DFT results

DFT-r2SCAN run on wurtzite aluminium nitride, hydrogen–vacancy defect pair (H_i–V_N), charge 0, Cs symmetry, atom: the defect's H, with 2 Al as neighbours finished: Al–H–Al bond angle = 139 °
DFT-r2SCAN run on α-aluminum(III) oxide, hydrogen–vacancy defect pair (H_i–V_O), charge -3, C1 symmetry, atom: the defect's H, with 2 Al as neighbours finished: Al–H–Al bond angle = 106 °